Simulation summary

HSE06+SOC run on lead zirconium oxide (PbZrO3) in Cm, n-type conduction finished: thermoelectric power (TEP) at 600 K with doping of 1e+18 per cubic centimetre = -470 uV/K, thermoelectric power (TEP) at 600 K with doping of 1e+19 per cubic centimetre = -275 uV/K, thermoelectric power (TEP) at 600 K with doping of 1e+20 per cubic centimetre = -108 uV/K
r²SCAN+SOC run on silver copper sulfide (Ag3CuS2) in I41/a, n-type conduction finished: thermoelectric power (TEP) at 600 K with doping of 1e+18 per cubic centimetre = -589 uV/K, thermoelectric power (TEP) at 600 K with doping of 1e+19 per cubic centimetre = -393 uV/K, thermoelectric power (TEP) at 600 K with doping of 1e+20 per cubic centimetre = -211 uV/K, thermoelectric power (TEP) at 600 K with doping of 1e+21 per cubic centimetre = -63 uV/K
HSE06+SOC run on Ag2Ga2GeO6 in C2/m, positive charge carriers (holes) finished: thermoelectric power (TEP) at 600 K with doping of 1e+18 per cubic centimetre = 710 uV/K, thermoelectric power (TEP) at 600 K with doping of 1e+19 per cubic centimetre = 512 uV/K, thermoelectric power (TEP) at 600 K with doping of 1e+20 per cubic centimetre = 314 uV/K, thermoelectric power (TEP) at 600 K with doping of 1e+21 per cubic centimetre = 123 uV/K
HSE06+SOC run on silver cadmium gallium telluride (AgCd2GaTe4) in I-42m, positive charge carriers (holes) finished: thermoelectric power (TEP) at 600 K with doping of 1e+18 per cubic centimetre = 554 uV/K, thermoelectric power (TEP) at 600 K with doping of 1e+19 per cubic centimetre = 358 uV/K, thermoelectric power (TEP) at 600 K with doping of 1e+20 per cubic centimetre = 178 uV/K, thermoelectric power (TEP) at 600 K with doping of 1e+21 per cubic centimetre = 61 uV/K